Computed values

We ran r2SCAN meta-GGA on oxygen interstitial defect in amorphous In-Ga-Zn oxide of metal composition In:Ga:Zn = 1:1:4 (at a site where it rests at charge 0 as a peroxide ion, with O bonded to Zn at 1.94 Å, Zn at 2.02 Å, Zn at 2.26 Å, and O bonded to In at 2.11 Å, In at 2.19 Å) (remark: a learned potential made the glass; not checked against measurements, and a related check on crystals missed; the RPA puts such levels lower in energy; one site in one model) and found that its transition level below conduction band (0/-2) is 0.59 eV.

We ran HSE06 hybrid DFT on F occupying the oxygen site in amorphous 10:1:1 In-Ga-Zn oxide (at the oxygen site whose three bonds to indium measured 2.01, 2.12 and 2.14 Å before defect formation) (remark: a learned potential made the glass; not checked against measurements; one site in one model) and found that its transition level below conduction band (+1/-1) is -0.84 eV.